At the PET-OMat-S (machine-learned potential) level, PtPdCoFe3 (P2/m) (periodic 2/2 multilayer) shows an energy of formation of -0.09 eV/atom.

At the MS2 level, NiRh2ScB (P4/mmm) (remark: doubtful: it includes the strain energy of another functional's geometry) shows an energy of formation of -0.65 eV/atom.